| compound | space group | system | functional | remark | result |
|---|---|---|---|---|---|
| amorphous InGaZnO4 (cooled at 270 K/ps) | - | Ga atom (bonded to 5 O; 3.61 Å from the defect) at an O vacancy (charge +2; the missing O was bonded to 1 Ga and 2 Zn; nearest metals Zn at 2.2 Å, Zn at 2.4 Å, Ga at 2.5 Å, Ga at 2.7 Å and Ga at 2.7 Å) | r²SCAN | not checked against measurements; a learned potential made the glass; includes a lasting rearrangement of the glass; without the cell's charged background, about 0.2 eV higher per unit of positive charge; with the core hole its sign may differ | ΔE_B(Ga 1s, initial state) with respect to the pristine-film Ga average 0.07 eV; defect-induced initial-state shift in the Ga 1s binding energy of the same atom 0.16 eV |
| MoP | No. 187 | free-standing (10-10) nanofilm (thickness 3.08 nm), asymmetric slab of 22 atomic layers, P-terminated top surface, T = 300 K, transport along [0001] | r²SCAN | not checked against measurements | ballistic-limit G/W (chemical potential shift Δμ = -0.2 eV) 25.2 G₀/nm; ballistic-limit G/W (chemical potential shift Δμ = -0.1 eV) 23.5 G₀/nm; ballistic-limit G/W (chemical potential shift Δμ = +0.1 eV) 22.4 G₀/nm; ballistic-limit G/W (chemical potential shift Δμ = +0.2 eV) 21.6 G₀/nm |
| gas-phase formation of Rh(SiHCl2)(CO)2 and HCl from RhCl(CO)2 and SiH2Cl2 by silylation | - | - | ωB97M-V//ωB97X-D3(BJ) | - | Eckart tunneling correction factor for the highest transition state at 100 °C 1; Eckart tunneling correction factor for the highest transition state at 200 °C 1; Eckart tunneling correction factor for the highest transition state at 300 °C 1; Eckart tunneling correction factor for the highest transition state at 400 °C 1 |
| gas-phase reaction InEt3 → InHEt2 + C2H4 | - | - | CCSD(T)//PBE0-D3(BJ) | not checked against measurements | ΔrH(298 K) 97.3 kJ mol⁻¹ |
| bare Ru(0001) | - | Hf atom (bonded to 4 N, and to Ru of the surface) of intact adsorbed Hf(NMe2)4, coverage 0.99 per nm² | r2SCAN+rVV10 | - | Hf-N bond length (min) 2.09 angstrom; longest Hf–N bond length 2.14 angstrom; d(Hf–Ru_surf) 2.85 angstrom; Δz above the uppermost heavy atom of the adsorbate-free surface 2.5 angstrom |
| amorphous multicomponent oxide with In, Ga and Zn cations in a mole ratio of 1:4:1 | - | nearest metal to an H on metal at an O vacancy holding one H (charge +1) | r²SCAN | such values missed their lab check; a learned potential made the glass | magnitude of the ⁷¹Ga quadrupole coupling constant C_Q, averaged over 5 sites where the metal is Ga 22.6 MHz; min abs(C_Q) of ⁷¹Ga for 5 sites with Ga as that atom 19.7 MHz; maximum absolute ⁷¹Ga quadrupolar coupling constant C_Q among 5 sites where that atom is Ga 25.8 MHz; 1σ variability of the ⁷¹Ga QCC magnitude (C_Q) among 5 Ga sites 2.9 MHz |
| zb-GaN supercell whose cation sublattice is 2.08% magnesium and whose anion sublattice is 2.08% oxygen | - | cell and ions relaxed to zero stress, single Ga47MgN47O SQS cell | HSE06 on r2SCAN+rVV10 geometries | not checked against measurements | E_VBM − E_VBM(wurtzite), aligned at the anions 0.03 eV; lowest unoccupied level relative to that of the wurtzite phase, aligned at the anions -0.19 eV |
| dissociation of adsorbed BHF into adsorbed BF and H on Ir(111) | - | - | harmonic transition-state theory on rev-vdW-DF2 | this method missed its lab check on barriers; the saddle is mainly another motion than the bond's breaking | base-10 logarithm of the forward reaction rate constant in s⁻¹ at 200 °C 11.7; base-10 logarithm of the forward reaction rate constant in s⁻¹ at 300 °C 11.8; base-10 logarithm of the forward reaction rate constant in s⁻¹ at 400 °C 11.9; log10 of the reverse reaction rate per site in s⁻¹ at unit coverages and 300 °C -0.3 |